Q: What does r²SCAN give for wurtzite-structure GaN containing 4.17 at.% beryllium and 4.17 at.% titanium relative to total cations (zero stress, single Ga₄₄Be₂Ti₂N₄₈ SQS, homogeneous polarization switching via the nonpolar h-BN-like phase) (remark: the same calculation in r2SCAN+rVV10 missed its lab check; real films switch at far lower fields)?
A: The E_c,int from the path's maximum slope, forward direction is 34.3 MV/cm and the intrinsic E_c from the steepest slope of the path (backward) is 33.7 MV/cm.

Q: What does r²SCAN give for a freestanding [0001]-oriented nanowire, 0.61 nm in diameter, of vanadium disilicide [P6₂22] (15 atoms/cell, cell formula V₅Si₁₀) (remark: partly reconstructed from the ideal cut; magnetic here, unlike the bulk, perhaps spuriously)?
A: The average bond length change upon relaxation from the ideal cut is 6.2 % and the maximum internuclear distance across the wire is 5.6 Å.

Task: estimate the harmonic transition-state theory on optB88-vdW//rev-vdW-DF2 result for CHOH(a) → CH(a) + OH(a), HfN(100), Hf/N termination (remark: the same calculation in rev-vdW-DF2 missed its lab check on barriers).
Answer: log10 k_fwd (s⁻¹) at 200 °C 7.5, log10 k_fwd (s⁻¹) at 300 °C 8.3, log10 k_fwd (s⁻¹) at 400 °C 8.9 and log10 of the reverse reaction rate per site in s⁻¹ at unit coverages and 300 °C -5.9

Q: What does r²SCAN give for carbon incorporated on the aluminum sublattice complexed with carbon incorporated on the aluminum sublattice in α-alumina (charge -2, Ci symmetry, local vibrational mode: the 2nd highest of 5, shared by the defect's C and C) (remark: its lab check passed, but had no case like this)?
A: The harmonic frequency is 1471 cm⁻¹ and the harmonic vibrational frequency with carbon-13 substituted for both of the defect's carbon-12 atoms is 1439 cm⁻¹.

Task: estimate the HSE06 result for a near-interface O vacancy with incorporated H in the SiO₂/Si(001) stack (a-SiO₂ side of interface 1, d = 5.3 Å) (remark: one site in one model; shallow levels aren't counted).
Answer: stable charge state at the Si VBM 1 e and stable charge q with the Fermi energy at the bottom of the Si conduction band 0.00 e

Q: What does ωB97M-V/SMD//B3LYP-D4 give for the first saddle point on the pathway for aqueous-phase Si–N cleavage by H₃PO₄ in a SiF₃–NHSiH₃ cluster representing silicon nitride (2 further explicit waters, etchant at 1 mol/L, associative path; at this point: Si-O forms)?
A: The bond order (Wiberg) of the Si–N linkage to the departing fragment is 0.86, the IAO charge on the central Si atom is 2.05 e, the q_IAO(leaving N) is -1.21 e and the Si-O WBO (bond being formed) is 0.10.

Q: What does HSE06 on r2SCAN geometries give for an O atom (bonded to 2 In and 2 Zn; 3.90 Å from the defect) at interstitial H (charge +1; as a hydroxyl; nearest metals Ga at 2.4 Å, Zn at 2.7 Å, In at 2.7 Å, Ga at 2.8 Å and In at 3.2 Å) in amorphous In-Ga-Zn-O (In:Ga:Zn = 3:2:1) (remark: such values missed their lab check; a learned potential made the glass)?
A: The C_Q(¹⁷O) is -1.62 MHz.

Task: estimate the r²SCAN result for C_Si at the Si core of the basal-plane 30° Shockley partial dislocation in silicon carbide [P6₃mc] (4H polytype, Burgers vector 1/3⟨1-100⟩, line along ⟨11-20⟩, glide plane (0001), core structure: glide set, with its core atoms paired along the line, one defect per 12.3 Å of line) (remark: not checked against measurements).
Answer: +2/0 charge-state transition energy at the dislocation core, referenced to the bulk valence band edge 0.62 eV

Task: estimate the HSE06 at r2SCAN's lattice result for phosphorus incorporated on the nitrogen sublattice complexed with a nitrogen self-interstitial in gallium nitride (defect charge 0, Cs point symmetry).
Answer: N–P bond length at the defect 1.615 Å

Task: estimate the r2SCAN+rVV10 result for Se-doped monoclinic Hf₀.₅Zr₀.₅O₂ (P21/c) with Se on 1.56% of anion sites (0 GPa, Hf₁₆Zr₁₆O₆₃Se quasirandom supercell, single configuration) (remark: not checked against measurements).
Answer: mean optical dielectric constant 4.90

Task: estimate the r2SCAN+rVV10 result for the reaction GeH4(g) → GeH3* + H* (dissociative adsorption; GeH3 goes to the N atom and H to the Al atom) at two bonded surface atoms (bare Al and bare N) on bare AlN(11-20) (lateral cell size 1.07 nm²) (remark: charges from the smooth valence density).
Answer: Bader charge summed over the atoms from the gas phase, transition state -0.20 e and total Bader charge of the atoms that came from the gas, with the products adsorbed -0.31 e

Task: estimate the r2SCAN+rVV10 result for the reaction Co* + 2 Cl* + 2 HBr(g) → CoBr2(g) + 2 HCl(g) at the added Co atom (originally bonded to 4 Cl) on CoCl2(10-14) with one added CoCl2 unit (1.49 nm² cell) (remark: this method missed its lab check on which materials etch).
Answer: ΔE_rxn per atom removed (overall reaction) 1.14 eV

Q: What does RPBE give for interstitial carbon complexed with a molybdenum monovacancy in Al₈Mo₃ [C2/m] (vacancy on the 4i Mo site, in a hole beside the vacant site, cell with β = 101°) (remark: not checked against measurements)?
A: The formation energy relative to the most stable C site in the extreme Al-rich limit, where a native defect has zero formation energy is 0.24 eV, the formation energy relative to the most stable C site in the extreme Mo-rich limit, where a native defect has zero formation energy is 2.61 eV and the relative formation energy of C (most stable site = 0) at chemical potentials midway between the two limits is 1.43 eV.

Task: estimate the r2SCAN on r2SCAN+rVV10 geometries result for a surface O atom (bonded to 4 La; 1.3 Å below the adsorbate-free surface's top heavy atom; one of 2 alike) beside reacted Si2Cl6 (split into Cl4Si2 (on La and O) and 2 × Cl (on La)) on clean hexagonal La₂O₃(0001) (coverage 0.83 × 10¹⁴ cm⁻²) (remark: other products may be lower; a little less sure, as it converged slowly).
Answer: Bader atomic charge q(O) in the core-hole final state, hole charge counted -0.85 e

Q: What does PBEsol ΔSCF on HSE06 geometries give for a C atom (bonded to 1 C at 1.55 Å and 3 Si at 1.89 to 1.94 Å; bonded to the added C; 1.3 Å into the 4H-SiC from the interface) at C on Si's site (charge -1; spin moment 1 μB; 2.3 Å into the 4H-SiC from the interface) in a stack of SiO₂ on (1-100) 4H-SiC (remark: atoms' shifts narrowly missed their lab check; one small model of the interface; the mean of any spin-split line)?
A: The C 1s binding energy shift with respect to the average in the interior of defect-free 4H-SiC is 0.23 eV.

Task: estimate the r²SCAN result for nickel trialuminide [Pnma] (cementite-type, c < a < b, (110) plane sheared toward [001], other stresses relaxed).
Answer: change in volume when sheared to 1.4% strain 0.0 %, change in volume when sheared to 3.5% strain 0.1 %, change in volume when sheared to 7% strain 0.2 %, change in volume when sheared to 8.8% strain 0.3 %, change in volume when sheared to 10.5% strain 0.5 % and change in volume when sheared to 12.2% strain 0.7 %

Task: estimate the rev-vdW-DF2 result for SiHI₂ adsorbed on Si-terminated Mo₃Si(110) precovered with 5.9 O per nm² (lateral cell area: 1.35 nm²) (remark: the layer rearranges into a higher form than its reference, and a lower one may exist).
Answer: net QTAIM charge on the adsorbate -0.21 e, adsorption-induced work function change -0.22 eV and highest-frequency harmonic mode of the adsorbate 2067 cm⁻¹

Q: What does optB88-vdW//rev-vdW-DF2 give for the reaction Rh(MeCp)(chd)* → Rh(cyclo[C(CH2)CHCHCHCH])(chd)* + H* on Rh(211) precovered with 7.3 CO per nm² (1.78 nm² cell, chd: 1,3-cyclohexadiene) (remark: the same calculation in rev-vdW-DF2 missed its lab check on clean surfaces' barriers; the barrier may be too high, as the path starts above the reactants' lowest state)?
A: The energy barrier for the surface reaction from the adsorbed initial state is 0.50 eV, the E_TS relative to the gas-phase reactant is -2.06 eV and the transition-state destabilisation relative to the clean surface, both energies referenced to the gas (positive = less stable) is 0.46 eV.

Q: What does PBEsol give for randomly located aluminum vacancy defects (V_Al) in Zr₄Al₃ [P6/mmm] (c = 6.2/100 per lattice site, or 14% relative to Al sites only)?
A: The minimum interatomic distance r_min for Al-Al pairs is 2.64 Å, the closest Al···Zr contact is 2.94 Å and the minimum interatomic distance r_min for Zr-Zr pairs is 2.52 Å.

Task: estimate the r²SCAN result for In segregated at the Σ7 (321)[-111] symmetric tilt grain boundary in fcc Cu (0.96 nm² per solute atom) (remark: this method missed its lab check).
Answer: min E_seg vs. substitutional solute in bulk Cu (E_seg < 0: segregation favored) -0.77 eV

Q: What does r2SCAN+rVV10 give for a gain peak (mostly the umbrella of CH3 bonded to three Ru) in the infrared difference spectrum (after less before, reacting groups only, field normal to the surface, 20 cm-1 line width) of the step NMe2* → NMe* + CH3* (earlier: NMe2 is adsorbed alone) on clean Ru(0001) (A_cell = 1.0 nm²) (remark: such values missed their lab check in r2SCAN+rVV10; the product may have lower forms)?
A: The harmonic vibrational frequency is 1183 cm⁻¹.

Task: estimate the HSE06 ΔSCF on r2SCAN geometries result for an O atom (neighbours Ga at 1.85 Å (which has 4 O), Ga at 1.86 Å (4 O), Ga at 1.98 Å (4 O)) in non-crystalline Ga-Zn oxide of metal composition Ga:Zn = 2:1 (no defects, quench #7) (remark: not checked against measurements; a learned potential made the glass).
Answer: O 1s core-level binding energy shift relative to the O average in the defect-free film 0.63 eV

Task: estimate the r²SCAN result for an In atom (bonded to 6 O; 3.44 Å from the defect) at an O vacancy holding one H (charge +1; as H on metal; the missing O was bonded to 3 In; nearest metals In at 2.1 Å, In at 2.2 Å, In at 2.3 Å, In at 3.1 Å and In at 3.2 Å) in In₂O₃ (amorphous) (remark: such values missed their lab check, which had only other elements; a learned potential made the glass).
Answer: C_Q (e²qQ/h) of ¹¹⁵In -204 MHz and EFG tensor asymmetry 0.27

Q: What does LAK on r2SCAN+rVV10 geometries give for 2H-MoS₂ (space group P63/mmc) doped with 2.3×10²¹ cm⁻³ titanium occupying 12.5% of the molybdenum sites (bulk layered compound, periodic impurities in the neutral charge state, lattice vectors from r2SCAN+rVV10 before doping, SOC off) (remark: not checked against measurements)?
A: The depth of E_F below the valence-band edge for rigid undoped-host bands with the same hole count is 0.895 eV and the density of states at E_F with the host bands unperturbed and E_F shifted to give the same hole concentration is 1.8e+22 per eV per cm³.